DFT results

According to AM05, the point defect Cd_In (4-fold site) in In7Pd3 (space group Im-3m) (site fraction 1/28) (remark: doubtful) has an average DOS within approximately ±0.4 eV of the Fermi level of 0.257 states/eV per atom.
At the r2SCAN level, Cu2AgI2Br2 (space group Cmm2) shows a calculated E_gap of 0.00 eV.
At the HSE06 level, the (110) surface plane of Sn2OFBr (space group Cmme) (5.1 Å thin film) shows an E_surf of 0.07 J m⁻².
According to optB88-vdW, the (110) surface plane of TcCs2Br6 (space group Fm-3m) (11.1 Å thin film) has an average DOS within approximately ±0.2 eV of the Fermi level of 1.605 states/eV per atom.
According to vdW-DF-cx, the (10-10) surface of Mg2Ag3In (space group P-3m1) (16.2 Å film) has an average DOS within approximately ±0.2 eV of the Fermi level of 0.306 states/eV per atom.
According to r2SCAN, the (11-20) surface of KMgSbCl6 (space group P312) (10.0 Å film) has an ionization potential of 7.21 eV.
At the HSE06 level, the point defect v_O× (site 4 of 4) in TeSO4 (space group Cc) (24-atom supercell) shows an average displacement of first-nearest-neighbor atoms away from the defect site of -0.068 Å and a maximum atomic displacement in the host lattice of 0.310 Å.
At the HSE06 level, the point defect S_O in TaLaBa2O6 (space group R-3) (site fraction 1/18) shows a lattice constant a of 6.140 Å, a c of 15.07 Å, a ⟨dNN⟩ at the dopant site of 2.556 Å and a change in average atomic volume of 3.416 %.
At the EV93 level, the (110) surface plane of NiPt3 (space group Pmmm) (4.4 Å thin film) shows a work function of 4.81 eV.
At the HSE06 level, the (110) surface plane of Y6AsN2S2 (space group C2/m) (5.3 Å thin film) shows an average DOS within approximately ±0.2 eV of the Fermi level of 0.517 states/eV per atom.
At the HSE06 level, Rh8ZrSb2 (space group Immm) shows an average DOS within approximately ±0.4 eV of the Fermi level of 0.514 states/eV per atom.
According to rSCAN, the point defect H_i× in Bi2SrO6 (space group P-31m) (supercell size: 27 atoms, reference: pure elements) (remark: doubtful: it includes the strain energy of another functional's geometry) has a formation energy E_f of -0.81 eV.
According to PBEsol, Hg2Ca3AsP3 (space group Cm) has a mean atomic volume of 21.9 Å³ per atom.
At the PBEsol level, the point defect C_i× in InBaGe (space group P3m1) (supercell size: 27 atoms, reference: pure elements) shows a formation energy E_f of 2.70 eV.
At the PBEsol level, the point defect Co_Cu in AlCuAg2Se4 (space group I-4) (site fraction 1/4) shows a lattice constant a of 5.764 Å, a c of 11.11 Å, an average bond length at the dopant site (4 nearest neighbors) of 2.274 Å and a change in average atomic volume of -0.297 %.
At the LDA level, the (001) surface plane of CuAgO2 (space group P2_1/c) (4.8 Å thin film) shows a calculated E_gap of 0.00 eV.